Compound; Symmetry; Functional; Remark; Average electron effective mass [m0]
ScBi2SbTe6; Pm; r2SCAN+rVV10; doubtful; 0.35
PtFeHf2Sb2; I-42d, #122; PBEsol; doubtful; 1.83
GaAg2BO4; I-4, #82; TASK; -; 0.34
Al4Te4BrClI2; P1, #1; rev-vdW-DF2; -; 0.35